HSE06 ΔSCF on r2SCAN+rVV10 geometries gives a C atom (in a molecule with no bond to the surface; bonded to 3 H and N; one of 4 alike) of intact adsorbed Mo(NtBu)2(NMe2)2 on α-cristobalite SiO2 (101) with silanol number αOH = 4.9 nm⁻² (single silanols) (coverage 0.61 per nm²) (remark: not checked against measurements) a core-level C 1s binding-energy shift (relative to C bonded to 3 H and N in gaseous Mo(NtBu)2(NMe2)2) of 0.49 eV.
r2SCAN ΔSCF on r2SCAN+rVV10 geometries gives a C atom (bonded to H, 2 C and Zr; one of 2 alike) of intact adsorbed ZrCp(NMe2)3 on hydroxylated monoclinic ZrO2(-111), with 4.5 bridging OH per nm² (coverage 0.75 per nm²) (remark: not checked against measurements; partly dissociated, with a bond stretched by over 18%; a bond of the surface opens) a core-level C 1s binding-energy shift (relative to C bonded to H, 2 C and Zr in gaseous ZrCp(NMe2)3) of -1.54 eV, an initial-state part of the C 1s shift (relative to C bonded to H, 2 C and Zr in gaseous ZrCp(NMe2)3) of -0.55 eV and a final-state (screening) part of the C 1s shift (relative to C bonded to H, 2 C and Zr in gaseous ZrCp(NMe2)3) of -0.99 eV.